Relaxed structures from a DFT study of the reaction O-Si(SiCl3)Cl2* + H2O → O-Si(SiCl3)Cl(OH)* + HCl (co-reactant's ligand exchange; following O-H* + Si2Cl6 → O-Si(SiCl3)Cl2* + HCl; the grafted Si is bonded to one O and two OH of the surface; SiCl3 = trichlorosilyl) on hydroxylated α-Al2O3(0001), with 15.3 bridging OH per nm²

They can include metastable forms, forms that only their symmetry keeps from distorting, and reference structures, such as a clean host or a free molecule. Many lattices were held, and may come from another functional. Learned potentials proposed many of the starting structures, and made any amorphous part.

A slab (49 Al, 5 Cl, 20 H, 84 O and 2 Si atoms), relaxed in r2SCAN+rVV10 with the first 35 atoms held:
160
Lattice="12.5758 0 0 -6.2879 10.891 0 0 0 25" pbc="T T F"
Al 0.001 0 6
Al 8.085 1.556 6
Al 3.594 3.112 6
Al -0.897 4.668 6
Al 7.187 6.224 6
Al 2.696 7.78 6
Al -1.796 9.335 6
O 11.002 0.59 6.137
O 1.299 1.069 6.137
O 3.871 1.453 6.137
O 6.511 2.146 6.137
O 9.383 2.625 6.137
O -0.621 3.009 6.137
O 2.019 3.702 6.137
O 4.892 4.181 6.137
O 7.464 4.565 6.137
O -2.472 5.258 6.137
O 0.401 5.737 6.137
O 2.972 6.121 6.137
O 5.612 6.814 6.137
O -4.091 7.293 6.137
O -1.519 7.677 6.137
O 1.121 8.369 6.137
O 3.994 8.848 6.137
O 6.565 9.233 6.137
O -3.37 9.925 6.137
O -0.498 10.404 6.137
O 2.074 10.789 6.137
Al 5.391 1.038 7.002
Al 0.899 2.594 7.002
Al 8.984 4.149 7.002
Al 4.492 5.705 7.002
Al 0.001 7.261 7.002
Al -4.491 8.817 7.002
Al 3.594 10.373 7.002
Al 2.696 0.518 7.277
Al 10.779 2.075 7.278
Al 6.29 3.631 7.278
Al 1.796 5.189 7.279
Al -2.694 6.742 7.279
Al 5.391 8.298 7.279
Al 0.899 9.856 7.279
O 4.275 0.068 8.279
O 6.787 0.56 8.276
O 9.598 0.932 8.277
O -0.215 1.624 8.279
O 2.295 2.116 8.277
O 5.106 2.487 8.276
O 7.872 3.177 8.279
O 10.385 3.668 8.276
O 0.616 4.046 8.281
O 3.374 4.737 8.282
O 5.889 5.224 8.27
O 8.703 5.597 8.275
O -1.109 6.29 8.281
O 1.4 6.786 8.279
O 4.205 7.152 8.281
O 6.972 7.844 8.274
O -3.093 8.34 8.272
O -0.28 8.713 8.279
O 2.476 9.403 8.279
O 4.991 9.894 8.272
O -4.775 10.268 8.275
Al -0.001 -0.001 9.145
Al 3.596 3.111 9.141
Al 7.189 6.217 9.146
Al -1.795 9.334 9.15
Al 8.086 1.554 9.153
Al -0.898 4.668 9.153
Al 2.693 7.786 9.153
Al 5.389 1.038 9.608
Al 0.896 2.592 9.603
Al 8.986 4.145 9.609
Al 4.49 5.707 9.605
Al -0.001 7.27 9.611
Al -4.491 8.812 9.602
Al 3.589 10.376 9.607
O 4.71 4.072 10.45
O 5.808 6.693 10.444
O 3.81 8.741 10.448
O 6.562 9.45 10.448
O 8.359 0.124 10.459
O 11.187 0.476 10.46
O 1.105 0.962 10.463
O 3.859 1.679 10.461
O 6.697 2.034 10.462
O 9.205 2.519 10.467
O -0.606 3.232 10.473
O 2.201 3.592 10.466
O 7.465 4.784 10.456
O -2.274 5.137 10.454
O 0.232 5.651 10.48
O 2.957 6.353 10.477
O 8.302 7.181 10.452
O -1.526 7.907 10.451
O 1.308 8.252 10.485
O -3.19 9.815 10.457
O -0.688 10.302 10.463
Al 2.683 0.516 11.374
Al 10.79 2.073 11.396
Al 6.297 3.624 11.389
Al 1.818 5.197 11.375
Al -2.696 6.737 11.371
Al 5.404 8.28 11.371
Al 0.898 9.86 11.394
Al 8.07 1.576 11.724
Al 3.593 3.132 11.695
Al -0.895 4.69 11.724
Al 7.17 6.232 11.715
Al 2.703 7.82 11.729
Al -1.827 9.365 11.717
Al 6.248 10.868 11.709
O 8.712 5.755 12.55
O 4.256 7.303 12.498
O -4.769 10.45 12.547
O 4.043 0.009 12.61
O 6.934 0.448 12.598
H 4.798 0.624 12.647
O 9.612 1.106 12.566
O -0.438 1.481 12.639
O 2.387 2.063 12.6
O 5.108 2.647 12.555
O 7.662 3.097 12.621
O -1.996 3.552 12.616
H 8.405 3.726 12.65
O 0.662 4.38 12.629
O 3.196 4.664 12.584
O 6.031 5.107 12.588
H 3.96 5.272 12.608
O -1.334 6.22 12.579
H -0.64 6.897 12.614
O 6.777 7.757 12.607
O -2.949 8.227 12.598
H 7.543 8.356 12.634
O -0.284 8.884 12.553
O 2.275 9.334 12.613
O 5.125 9.748 12.584
H 0.413 1.935 12.696
H 3.024 9.954 12.66
H 1.036 3.517 12.841
O 1.648 6.711 12.786
H 4.418 7.46 13.43
H -2.577 7.95 13.441
H 5.454 9.47 13.443
H 7.283 0.174 13.451
H 9.776 1.347 13.479
H 2.731 1.796 13.46
H 5.237 2.9 13.471
H -1.623 3.31 13.47
H 6.364 4.849 13.453
H 8.896 5.984 13.462
H -0.135 9.066 13.483
H -4.574 10.595 13.473
Si 1.662 6.443 14.366
Cl -0.063 7.166 15.263
Cl 3.152 7.56 15.327
Cl 0.726 2.909 15.4
Cl 3.919 3.716 15.571
Si 2.013 4.494 15.642
Cl 1.76 5.093 17.582

A slab (49 Al, 5 Cl, 20 H, 84 O and 2 Si atoms), relaxed in r2SCAN+rVV10 with the first 35 atoms held:
160
Lattice="12.5758 0 0 -6.2879 10.891 0 0 0 25" pbc="T T F"
Al 0.001 0 6
Al 8.085 1.556 6
Al 3.594 3.112 6
Al -0.897 4.668 6
Al 7.187 6.224 6
Al 2.696 7.78 6
Al -1.796 9.335 6
O 11.002 0.59 6.137
O 1.299 1.069 6.137
O 3.871 1.453 6.137
O 6.511 2.146 6.137
O 9.383 2.625 6.137
O -0.621 3.009 6.137
O 2.019 3.702 6.137
O 4.892 4.181 6.137
O 7.464 4.565 6.137
O -2.472 5.258 6.137
O 0.401 5.737 6.137
O 2.972 6.121 6.137
O 5.612 6.814 6.137
O -4.091 7.293 6.137
O -1.519 7.677 6.137
O 1.121 8.369 6.137
O 3.994 8.848 6.137
O 6.565 9.233 6.137
O -3.37 9.925 6.137
O -0.498 10.404 6.137
O 2.074 10.789 6.137
Al 5.391 1.038 7.002
Al 0.899 2.594 7.002
Al 8.984 4.149 7.002
Al 4.492 5.705 7.002
Al 0.001 7.261 7.002
Al -4.491 8.817 7.002
Al 3.594 10.373 7.002
Al 2.696 0.518 7.277
Al 10.779 2.075 7.278
Al 6.29 3.631 7.278
Al 1.796 5.189 7.279
Al -2.694 6.742 7.279
Al 5.391 8.298 7.279
Al 0.899 9.856 7.278
O 4.275 0.069 8.277
O 6.787 0.561 8.275
O 9.598 0.931 8.275
O -0.215 1.624 8.277
O 2.295 2.117 8.277
O 5.106 2.488 8.276
O 7.871 3.178 8.278
O 10.385 3.668 8.276
O 0.616 4.047 8.282
O 3.374 4.738 8.284
O 5.889 5.224 8.271
O 8.703 5.598 8.275
O -1.107 6.289 8.281
O 1.399 6.784 8.281
O 4.204 7.151 8.283
O 6.972 7.844 8.274
O -3.093 8.339 8.272
O -0.279 8.712 8.277
O 2.476 9.403 8.278
O 4.99 9.894 8.272
O -4.775 10.268 8.274
Al 3.596 3.112 9.141
Al 7.189 6.217 9.146
Al -1.794 9.335 9.147
Al 6.287 10.89 9.144
Al 8.087 1.556 9.153
Al -0.897 4.666 9.153
Al 2.692 7.785 9.155
Al 5.39 1.039 9.606
Al 0.896 2.592 9.602
Al 8.988 4.147 9.609
Al 4.489 5.709 9.609
Al -0.001 7.268 9.61
Al -4.491 8.813 9.601
Al 3.588 10.375 9.606
O 5.809 6.694 10.445
O -1.528 7.904 10.447
O 3.807 8.74 10.447
O 6.562 9.451 10.448
O 8.357 0.123 10.457
O 11.186 0.476 10.457
O 1.104 0.962 10.461
O 3.862 1.682 10.46
O 6.695 2.034 10.464
O 9.201 2.516 10.462
O -0.608 3.232 10.469
O 2.2 3.593 10.466
O 4.71 4.074 10.454
O 7.468 4.785 10.458
O -2.271 5.144 10.454
O 0.234 5.65 10.491
O 2.952 6.349 10.486
O 8.303 7.183 10.455
O 1.309 8.25 10.482
O -3.19 9.816 10.454
O -0.689 10.302 10.455
Al 2.684 0.517 11.37
Al 10.787 2.072 11.393
Al 6.299 3.627 11.388
Al 1.817 5.189 11.388
Al -2.692 6.739 11.375
Al 5.402 8.285 11.37
Al 0.897 9.859 11.388
Al 8.067 1.573 11.725
Al 3.594 3.134 11.696
Al -0.896 4.686 11.725
Al 7.173 6.237 11.714
Al 2.698 7.819 11.731
Al -1.827 9.369 11.713
Al 6.249 10.873 11.71
O 4.252 7.316 12.493
O -0.283 8.882 12.525
O -4.769 10.448 12.546
O 4.043 0.009 12.608
O 6.93 0.445 12.597
H 4.802 0.619 12.647
O 9.609 1.102 12.562
O -0.446 1.484 12.641
O 2.385 2.055 12.579
O 5.107 2.652 12.565
O 7.663 3.098 12.62
O -2.023 3.553 12.579
H 8.413 3.718 12.642
O 0.653 4.352 12.642
O 3.184 4.651 12.597
O 6.038 5.11 12.594
H 3.939 5.265 12.637
O 8.717 5.763 12.556
O -1.31 6.228 12.595
H -0.619 6.911 12.573
O 6.775 7.759 12.608
O -2.945 8.228 12.596
H 7.537 8.364 12.635
O 2.278 9.334 12.614
O 5.126 9.753 12.581
H 3.027 9.955 12.65
H 0.396 1.95 12.704
H 1.067 3.5 12.831
O 1.635 6.719 12.808
H 7.27 0.16 13.45
H 2.717 1.8 13.446
H 6.398 4.846 13.445
H 4.446 7.39 13.428
H -2.573 7.959 13.442
H 5.45 9.472 13.441
H 9.788 1.324 13.477
H 5.262 2.906 13.476
H -1.726 3.35 13.471
H 8.893 6.003 13.467
H -0.104 9.024 13.459
H -4.576 10.597 13.471
Si 1.617 6.509 14.395
Cl 3.484 6.556 15.318
Cl 0.622 8.089 15.343
Cl 1.427 2.904 15.485
Cl -1.399 4.627 15.525
Si 0.642 4.792 15.659
Cl 1.004 5.324 17.604

A slab (49 Al, 5 Cl, 20 H, 84 O and 2 Si atoms), relaxed in r2SCAN+rVV10 with the first 35 atoms held:
160
Lattice="12.5758 0 0 -6.2879 10.891 0 0 0 25" pbc="T T F"
Al 0.001 0 6
Al 8.085 1.556 6
Al 3.594 3.112 6
Al -0.897 4.668 6
Al 7.187 6.224 6
Al 2.696 7.78 6
Al -1.796 9.335 6
O 11.002 0.59 6.137
O 1.299 1.069 6.137
O 3.871 1.453 6.137
O 6.511 2.146 6.137
O 9.383 2.625 6.137
O -0.621 3.009 6.137
O 2.019 3.702 6.137
O 4.892 4.181 6.137
O 7.464 4.565 6.137
O -2.472 5.258 6.137
O 0.401 5.737 6.137
O 2.972 6.121 6.137
O 5.612 6.814 6.137
O -4.091 7.293 6.137
O -1.519 7.677 6.137
O 1.121 8.369 6.137
O 3.994 8.848 6.137
O 6.565 9.233 6.137
O -3.37 9.925 6.137
O -0.498 10.404 6.137
O 2.074 10.789 6.137
Al 5.391 1.038 7.002
Al 0.899 2.594 7.002
Al 8.984 4.149 7.002
Al 4.492 5.705 7.002
Al 0.001 7.261 7.002
Al -4.49 8.817 7.002
Al 3.594 10.373 7.002
Al 2.694 0.515 7.28
Al 10.777 2.071 7.28
Al 6.293 3.63 7.279
Al 1.797 5.191 7.272
Al -2.696 6.745 7.277
Al 5.392 8.299 7.28
Al 0.899 9.856 7.279
O 4.273 0.073 8.282
O 6.785 0.562 8.279
O 9.598 0.931 8.279
O -0.216 1.624 8.285
O 2.293 2.117 8.281
O 5.109 2.491 8.281
O 7.872 3.175 8.282
O 10.386 3.662 8.279
O 0.614 4.043 8.282
O 3.38 4.73 8.276
O 5.892 5.22 8.278
O 8.704 5.594 8.276
O -1.115 6.292 8.269
O 1.399 6.784 8.276
O 4.213 7.154 8.269
O 6.975 7.843 8.276
O -3.094 8.341 8.271
O -0.285 8.715 8.277
O 2.475 9.404 8.277
O 4.99 9.894 8.275
O -4.777 10.269 8.276
Al 3.601 3.109 9.134
Al -0.91 4.669 9.135
Al 8.088 1.551 9.162
Al 7.199 6.22 9.155
Al 2.704 7.793 9.155
Al -1.803 9.339 9.156
Al 6.284 10.883 9.155
Al 5.391 1.034 9.616
Al 0.889 2.575 9.598
Al 8.98 4.139 9.619
Al 4.52 5.711 9.589
Al -0.016 7.289 9.592
Al -4.494 8.811 9.61
Al 3.587 10.371 9.62
O -2.275 5.138 10.449
O 0.199 5.632 10.428
O 2.987 6.344 10.413
O 5.816 6.694 10.443
O -1.532 7.9 10.444
O 8.354 0.119 10.464
O 11.186 0.475 10.471
O 1.103 0.956 10.466
O 3.852 1.689 10.463
O 6.688 2.038 10.474
O 9.204 2.513 10.474
O -0.587 3.23 10.504
O 2.2 3.614 10.46
O 4.688 4.087 10.487
O 7.463 4.782 10.466
O 8.309 7.179 10.46
O 1.307 8.232 10.474
O 3.797 8.733 10.452
O 6.557 9.446 10.455
O -3.191 9.813 10.46
O -0.689 10.296 10.461
Al 1.794 5.253 11.181
Al 2.678 0.508 11.387
Al 10.786 2.06 11.429
Al 6.296 3.628 11.414
Al -2.686 6.74 11.39
Al 5.383 8.271 11.384
Al 0.902 9.848 11.404
Al 8.062 1.57 11.738
Al 3.585 3.122 11.694
Al -0.907 4.684 11.703
Al 7.18 6.237 11.726
Al -1.821 9.362 11.73
Al 6.244 10.854 11.725
Al 2.656 7.769 11.764
O 2.347 2.078 12.548
O 4.233 7.282 12.482
O -0.269 8.871 12.524
O 4.037 0.008 12.606
O 6.922 0.443 12.595
O 9.599 1.106 12.576
O 5.081 2.674 12.584
O 7.653 3.096 12.629
O -1.984 3.555 12.587
O 6.024 5.119 12.592
O 8.728 5.756 12.56
O -1.273 6.205 12.578
O 1.613 6.527 12.626
H -0.565 6.874 12.587
O 6.769 7.754 12.609
O -2.927 8.213 12.606
H 7.524 8.365 12.649
O 2.256 9.295 12.627
O 5.108 9.733 12.584
O -4.77 10.446 12.558
H 4.793 0.617 12.667
O -0.47 1.442 12.674
H 1.101 3.404 12.68
H 8.391 3.73 12.661
O 0.756 4.325 12.661
O 3.164 4.688 12.681
H 3.931 5.312 12.676
H 3.029 9.884 12.681
H 0.353 1.897 12.872
H 4.338 7.322 13.44
H 7.222 0.168 13.466
H 9.786 1.294 13.497
H 2.558 1.967 13.487
H 5.219 2.874 13.512
H -1.779 3.443 13.523
H 6.314 4.896 13.481
H 8.913 5.958 13.48
H -2.571 7.971 13.47
H -0.094 8.901 13.469
H 5.401 9.456 13.457
H -4.56 10.575 13.484
Si 1.805 5.383 13.873
Cl 2.051 3.508 15.124
Cl 3.267 6.42 15.118
Cl -0.817 7.793 15.421
Cl -1.552 4.582 15.531
Si 0.083 5.887 15.482
Cl 0.769 5.826 17.41

A slab (49 Al, 5 Cl, 20 H, 84 O and 2 Si atoms), relaxed in r2SCAN+rVV10 with the first 35 atoms held:
160
Lattice="12.5758 0 0 -6.2879 10.891 0 0 0 25" pbc="T T F"
Al 0.001 0 6
Al 8.085 1.556 6
Al 3.594 3.112 6
Al -0.897 4.668 6
Al 7.187 6.224 6
Al 2.696 7.78 6
Al -1.796 9.335 6
O 11.002 0.59 6.137
O 1.299 1.069 6.137
O 3.871 1.453 6.137
O 6.511 2.146 6.137
O 9.383 2.625 6.137
O -0.621 3.009 6.137
O 2.019 3.702 6.137
O 4.892 4.181 6.137
O 7.464 4.565 6.137
O -2.472 5.258 6.137
O 0.401 5.737 6.137
O 2.972 6.121 6.137
O 5.612 6.814 6.137
O -4.091 7.293 6.137
O -1.519 7.677 6.137
O 1.121 8.369 6.137
O 3.994 8.848 6.137
O 6.565 9.233 6.137
O -3.37 9.925 6.137
O -0.498 10.404 6.137
O 2.074 10.788 6.137
Al 5.39 1.038 7.002
Al 0.899 2.594 7.002
Al 8.984 4.149 7.002
Al 4.492 5.705 7.002
Al 0.001 7.261 7.002
Al -4.49 8.817 7.002
Al 3.594 10.373 7.002
Al 2.694 0.515 7.28
Al 10.777 2.071 7.28
Al 6.293 3.629 7.278
Al 1.797 5.191 7.272
Al -2.696 6.745 7.277
Al 5.392 8.299 7.28
Al 0.899 9.856 7.28
O 4.273 0.073 8.282
O 6.785 0.562 8.279
O 9.598 0.931 8.279
O -0.216 1.624 8.285
O 2.293 2.117 8.281
O 5.108 2.491 8.281
O 7.872 3.175 8.282
O 10.385 3.662 8.278
O 0.614 4.043 8.282
O 3.38 4.73 8.276
O 5.892 5.22 8.278
O 8.704 5.594 8.276
O -1.115 6.292 8.269
O 1.399 6.784 8.276
O 4.213 7.154 8.269
O 6.975 7.843 8.276
O -3.094 8.341 8.272
O -0.285 8.715 8.277
O 2.475 9.404 8.277
O 4.99 9.894 8.275
O -4.777 10.269 8.276
Al 3.6 3.109 9.134
Al -0.91 4.67 9.134
Al 8.088 1.551 9.162
Al 7.199 6.221 9.155
Al 2.704 7.793 9.155
Al -1.803 9.339 9.157
Al 6.284 10.882 9.156
Al 5.391 1.034 9.616
Al 0.888 2.575 9.599
Al 8.98 4.139 9.619
Al 4.521 5.711 9.589
Al -0.016 7.289 9.592
Al -4.494 8.811 9.61
Al 3.587 10.371 9.621
O -2.275 5.138 10.449
O 0.199 5.631 10.428
O 2.988 6.343 10.413
O 5.817 6.695 10.443
O -1.532 7.9 10.445
O 8.353 0.119 10.464
O 11.186 0.476 10.472
O 1.103 0.957 10.466
O 3.853 1.689 10.462
O 6.687 2.038 10.473
O 9.203 2.513 10.474
O -0.587 3.229 10.504
O 2.201 3.614 10.459
O 4.688 4.087 10.487
O 7.463 4.782 10.466
O 8.309 7.179 10.46
O 1.307 8.231 10.475
O 3.797 8.733 10.452
O 6.557 9.446 10.455
O -3.191 9.813 10.461
O -0.689 10.295 10.462
Al 1.793 5.253 11.179
Al 2.679 0.509 11.387
Al 10.784 2.059 11.43
Al 6.297 3.629 11.414
Al -2.686 6.739 11.39
Al 5.384 8.272 11.385
Al 0.902 9.847 11.404
Al 8.06 1.57 11.738
Al 3.587 3.122 11.694
Al -0.906 4.682 11.703
Al 7.18 6.238 11.726
Al -1.821 9.362 11.73
Al 6.246 10.856 11.726
Al 2.656 7.768 11.764
O 2.349 2.079 12.547
O 4.233 7.282 12.482
O -0.27 8.87 12.525
O 4.037 0.008 12.606
O 6.92 0.442 12.595
O 9.595 1.105 12.575
O 5.083 2.674 12.583
O 7.653 3.096 12.628
O -1.985 3.554 12.587
O 6.024 5.119 12.592
O 8.728 5.755 12.56
O -1.272 6.203 12.579
O 1.614 6.525 12.626
H -0.563 6.871 12.588
O 6.769 7.754 12.609
O -2.926 8.212 12.607
H 7.524 8.366 12.649
O 2.256 9.294 12.627
O 5.109 9.733 12.583
O -4.769 10.447 12.558
H 4.795 0.616 12.666
O -0.476 1.439 12.677
H 1.109 3.4 12.668
H 8.392 3.729 12.661
O 0.759 4.32 12.658
O 3.166 4.687 12.683
H 3.933 5.312 12.678
H 3.029 9.884 12.68
H 0.331 1.905 12.906
H 4.339 7.322 13.44
H 7.221 0.167 13.466
H 9.786 1.29 13.496
H 2.56 1.969 13.486
H 5.222 2.87 13.511
H -1.788 3.447 13.524
H 6.314 4.896 13.481
H 8.912 5.96 13.48
H -2.569 7.969 13.47
H -0.093 8.9 13.469
H 5.4 9.456 13.456
H -4.558 10.577 13.484
Si 1.809 5.378 13.871
Cl 2.058 3.503 15.123
Cl 3.265 6.422 15.118
Cl -0.811 7.782 15.424
Cl -1.544 4.569 15.534
Si 0.089 5.876 15.483
Cl 0.78 5.812 17.41

A slab (49 Al, 5 Cl, 22 H, 85 O and 2 Si atoms), relaxed in r2SCAN+rVV10 with the first 35 atoms held:
163
Lattice="12.5758 0 0 -6.2879 10.891 0 0 0 25" pbc="T T F"
Al 0.001 0 6
Al 8.085 1.556 6
Al 3.594 3.112 6
Al -0.897 4.668 6
Al 7.187 6.224 6
Al 2.696 7.78 6
Al -1.796 9.335 6
O 11.002 0.59 6.137
O 1.299 1.069 6.137
O 3.871 1.453 6.137
O 6.511 2.146 6.137
O 9.383 2.625 6.137
O -0.621 3.009 6.137
O 2.019 3.702 6.137
O 4.892 4.181 6.137
O 7.464 4.565 6.137
O -2.472 5.258 6.137
O 0.401 5.737 6.137
O 2.972 6.121 6.137
O 5.612 6.814 6.137
O -4.091 7.293 6.137
O -1.519 7.677 6.137
O 1.121 8.369 6.137
O 3.994 8.848 6.137
O 6.565 9.233 6.137
O -3.37 9.925 6.137
O -0.498 10.404 6.137
O 2.074 10.788 6.137
Al 5.39 1.038 7.002
Al 0.899 2.594 7.002
Al 8.984 4.149 7.002
Al 4.492 5.705 7.002
Al 0.001 7.261 7.002
Al -4.49 8.817 7.002
Al 3.594 10.373 7.002
Al 2.694 0.515 7.28
Al 10.776 2.071 7.28
Al 6.293 3.63 7.279
Al 1.797 5.189 7.272
Al -2.697 6.745 7.277
Al 5.392 8.299 7.28
Al 0.9 9.857 7.28
O 4.275 0.072 8.281
O 6.788 0.561 8.28
O 9.597 0.931 8.279
O -0.217 1.624 8.281
O 2.295 2.117 8.278
O 5.111 2.492 8.281
O 7.87 3.176 8.283
O 10.38 3.663 8.274
O 0.615 4.043 8.279
O 3.379 4.729 8.281
O 5.891 5.222 8.281
O 8.701 5.596 8.276
O -1.115 6.291 8.268
O 1.401 6.784 8.278
O 4.212 7.154 8.271
O 6.973 7.845 8.276
O -3.094 8.342 8.271
O -0.284 8.714 8.277
O 2.475 9.405 8.28
O 4.989 9.893 8.276
O -4.777 10.267 8.273
Al 3.602 3.103 9.136
Al -0.913 4.664 9.132
Al 8.089 1.552 9.164
Al 7.198 6.227 9.158
Al 2.706 7.794 9.156
Al -1.804 9.34 9.156
Al 6.285 10.882 9.154
Al 5.396 1.033 9.616
Al 0.881 2.571 9.6
Al 8.974 4.143 9.616
Al 4.525 5.71 9.593
Al -0.018 7.287 9.588
Al -4.496 8.818 9.612
Al 3.592 10.373 9.624
O 1.116 0.953 10.449
O -2.285 5.142 10.446
O 0.198 5.626 10.421
O 2.992 6.339 10.422
O -1.534 7.903 10.439
O 8.359 0.118 10.473
O 11.187 0.484 10.465
O 3.863 1.685 10.458
O 6.693 2.037 10.473
O 9.201 2.518 10.476
O -0.606 3.247 10.482
O 2.2 3.597 10.465
O 4.685 4.088 10.496
O 7.458 4.788 10.464
O 5.811 6.702 10.453
O 8.302 7.184 10.457
O 1.307 8.224 10.477
O 3.797 8.733 10.462
O 6.558 9.455 10.458
O -3.188 9.816 10.462
O -0.683 10.294 10.463
Al 1.79 5.232 11.145
Al 2.685 0.513 11.394
Al 10.777 2.073 11.426
Al 6.303 3.635 11.409
Al -2.694 6.745 11.38
Al 5.384 8.292 11.396
Al 0.903 9.842 11.404
Al 12.556 0.006 11.72
Al 8.062 1.568 11.742
Al 3.594 3.106 11.705
Al -0.93 4.687 11.701
Al 7.175 6.247 11.732
Al -1.818 9.357 11.73
Al 2.652 7.755 11.766
O -0.374 1.564 12.532
O -1.261 6.233 12.541
H -0.56 6.909 12.518
O 4.225 7.299 12.513
O -0.27 8.854 12.527
O 6.926 0.433 12.603
O 9.595 1.127 12.606
O 2.415 2.046 12.569
O 5.109 2.673 12.575
O 7.655 3.099 12.628
O -1.996 3.575 12.623
O 6.025 5.123 12.6
O 8.728 5.766 12.551
O 1.602 6.485 12.605
O 6.762 7.765 12.615
O -2.936 8.216 12.597
O 2.251 9.28 12.632
O 5.127 9.774 12.595
O -4.765 10.441 12.563
O -2.233 10.888 12.612
H 4.819 0.597 12.658
H 0.88 3.291 12.684
H 8.406 3.718 12.667
O 0.717 4.27 12.669
O 3.135 4.644 12.712
H 3.891 5.279 12.73
H 7.513 8.382 12.657
H 3.025 9.867 12.7
H 7.243 0.152 13.467
H 9.72 1.392 13.522
H -0.49 1.637 13.502
H 2.665 1.831 13.471
H 5.297 2.843 13.499
H -1.727 3.398 13.54
H 6.343 4.888 13.476
H 8.949 5.925 13.473
H 4.353 7.351 13.465
H -2.621 7.955 13.469
H -0.074 8.909 13.469
H 5.429 9.492 13.463
H -4.586 10.625 13.486
Si 1.724 5.308 13.812
O 1.895 3.72 14.84
H 0.972 3.22 15.02
Cl 3.244 6.186 15.156
Cl -0.583 2.407 15.361
Si 0.085 6.108 15.437
Cl -1.972 5.788 15.486
Cl 0.233 8.185 15.604
H 2.221 3.976 15.719
Cl 0.665 5.403 17.299

A slab (49 Al, 5 Cl, 22 H, 85 O and 2 Si atoms), relaxed in r2SCAN+rVV10 with the first 35 atoms held:
163
Lattice="12.5758 0 0 -6.2879 10.891 0 0 0 25" pbc="T T F"
Al 0.001 0 6
Al 8.085 1.556 6
Al 3.594 3.112 6
Al -0.897 4.668 6
Al 7.187 6.224 6
Al 2.696 7.78 6
Al -1.796 9.335 6
O 11.002 0.59 6.137
O 1.299 1.069 6.137
O 3.871 1.453 6.137
O 6.511 2.146 6.137
O 9.383 2.625 6.137
O -0.621 3.009 6.137
O 2.019 3.702 6.137
O 4.892 4.181 6.137
O 7.464 4.565 6.137
O -2.472 5.258 6.137
O 0.401 5.737 6.137
O 2.972 6.121 6.137
O 5.612 6.814 6.137
O -4.091 7.293 6.137
O -1.519 7.677 6.137
O 1.121 8.369 6.137
O 3.994 8.848 6.137
O 6.565 9.233 6.137
O -3.37 9.925 6.137
O -0.498 10.404 6.137
O 2.074 10.788 6.137
Al 5.39 1.038 7.002
Al 0.899 2.594 7.002
Al 8.984 4.149 7.002
Al 4.492 5.705 7.002
Al 0.001 7.261 7.002
Al -4.49 8.817 7.002
Al 3.594 10.373 7.002
Al 2.696 0.516 7.28
Al 10.777 2.072 7.279
Al 6.292 3.63 7.278
Al 1.798 5.19 7.272
Al -2.697 6.745 7.277
Al 5.392 8.298 7.281
Al 0.899 9.856 7.279
O 4.276 0.069 8.278
O 6.789 0.56 8.277
O 9.599 0.93 8.28
O -0.219 1.623 8.285
O 2.292 2.115 8.278
O 5.11 2.49 8.276
O 7.871 3.177 8.28
O 10.382 3.662 8.275
O 0.612 4.042 8.28
O 3.379 4.73 8.275
O 5.892 5.223 8.278
O 8.701 5.597 8.276
O -1.114 6.291 8.268
O 1.4 6.783 8.279
O 4.211 7.155 8.271
O 6.974 7.846 8.277
O -3.094 8.341 8.272
O -0.283 8.712 8.278
O 2.475 9.404 8.28
O 4.989 9.896 8.28
O -4.775 10.269 8.276
Al 3.602 3.106 9.134
Al -0.915 4.667 9.129
Al 8.088 1.553 9.156
Al 7.196 6.226 9.161
Al 2.705 7.793 9.159
Al -1.803 9.338 9.157
Al 6.288 10.883 9.155
Al 5.394 1.031 9.613
Al 0.888 2.574 9.601
Al 8.971 4.147 9.616
Al 4.522 5.709 9.592
Al -0.016 7.285 9.591
Al -4.493 8.815 9.613
Al 3.592 10.372 9.622
O 3.863 1.68 10.447
O -2.281 5.147 10.442
O 0.199 5.625 10.427
O 2.988 6.338 10.424
O 5.811 6.705 10.445
O -1.531 7.897 10.445
O 8.362 0.118 10.472
O 11.181 0.484 10.487
O 1.101 0.956 10.463
O 6.691 2.037 10.466
O 9.201 2.515 10.465
O -0.601 3.234 10.495
O 2.204 3.603 10.451
O 4.683 4.085 10.481
O 7.458 4.786 10.467
O 8.302 7.184 10.463
O 1.308 8.223 10.481
O 3.796 8.737 10.461
O 6.559 9.457 10.458
O -3.186 9.815 10.461
O -0.68 10.29 10.458
Al 1.794 5.224 11.164
Al 2.692 0.514 11.399
Al 10.768 2.073 11.419
Al 6.289 3.631 11.425
Al -2.696 6.742 11.391
Al 5.383 8.291 11.385
Al 0.906 9.842 11.403
Al 12.565 0.002 11.724
Al 8.05 1.57 11.722
Al 3.605 3.097 11.699
Al -0.913 4.691 11.691
Al 7.164 6.238 11.737
Al -1.813 9.358 11.728
Al 2.647 7.746 11.772
O 2.407 2.04 12.519
O 4.231 7.307 12.498
O -0.263 8.855 12.525
O 6.928 0.433 12.593
O 9.582 1.141 12.625
O -0.384 1.556 12.608
O 5.106 2.678 12.583
O 7.664 3.096 12.619
O -2.01 3.576 12.575
H 8.387 3.745 12.639
O 6.012 5.123 12.581
O 8.719 5.763 12.563
O -1.278 6.203 12.581
O 1.607 6.478 12.626
H -0.574 6.876 12.589
O 6.763 7.768 12.613
O -2.924 8.213 12.605
H 7.522 8.377 12.647
O 2.253 9.275 12.64
O 5.138 9.777 12.613
O -4.76 10.436 12.566
O -2.231 10.884 12.609
H 4.796 0.622 12.683
H 0.885 3.297 12.711
O 0.729 4.273 12.659
O 3.157 4.653 12.701
H 3.922 5.28 12.698
H 3.033 9.851 12.715
H 5.487 9.424 13.438
H 7.243 0.159 13.458
H -0.682 1.439 13.512
H 9.575 1.538 13.5
H 2.536 1.937 13.47
H 5.226 2.958 13.506
H -1.868 3.574 13.529
H 6.191 4.87 13.497
H 8.883 5.973 13.485
H 4.349 7.334 13.454
H -2.57 7.969 13.468
H -0.092 8.918 13.468
H -4.531 10.621 13.478
Si 1.775 5.296 13.838
Cl 2.008 3.439 15.129
O 5.45 3.96 15.072
Cl 3.256 6.345 15.133
H 4.653 4.47 15.298
Cl -0.819 7.738 15.431
Cl -1.57 4.524 15.533
Si 0.075 5.834 15.469
H 5.713 3.51 15.88
Cl 0.754 5.756 17.405
